rev-vdW-DF2 gives the CN adlayer on the Si-terminated RhSi(011) surface (MnP-type structure, axes b < a < c) (simulation cell of 1.58 nm² in the surface plane) an eΦ at an adsorbate coverage of 0.6 per nm² of 5.54 eV, an adsorbate Bader charge, averaged over the adlayer, at 0.6 adsorbates/nm² of -0.85 e, an eΦ at an adsorbate coverage of 2.5 per nm² of 6.71 eV, an adsorbate Bader charge, averaged over the adlayer, at 2.5 adsorbates/nm² of -0.82 e, an eΦ at an adsorbate coverage of 5.1 per nm² of 6.29 eV and an adsorbate Bader charge, averaged over the adlayer, at 5.1 adsorbates/nm² of -0.82 e.